Simulation summary

r2SCAN on r2SCAN+rVV10 geometries gives a surface Si atom (bonded to 3 Si, and to Cl of the adsorbate; 0.3 Å below the adsorbate-free surface's top heavy atom) beside reacted SiMe2Cl2 (split into C2H6ClSi (on Si) and Cl (on Si)) on bare Si(100) in the p(2×2) buckled-dimer reconstruction (coverage 0.85 per nm²) (remark: other products may be lower) a ground-state Bader charge of Si of 0.51 e and a Bader atomic charge q(Si) in the core-hole final state, hole charge counted of -0.53 e. r2SCAN on r2SCAN+rVV10 geometries gives a Si atom (bonded to 2 H and 2 N, and to Co of the surface) of intact adsorbed SiH2(NEt2)2 on pristine CoSi2(111) terminated by a complete Si–Co–Si triple layer (coverage 0.91 per nm²) (remark: partly dissociated, with a bond stretched by over 18%; at best metastable, as a reacted form is lower) a ground-state Bader charge of Si of 2.07 e, a Bader atomic charge q(Si) in the core-hole final state, hole charge counted of 1.27 e and a Bader electrons gained by the adsorbate upon core-hole creation (overestimates the charge transfer) of 0.91.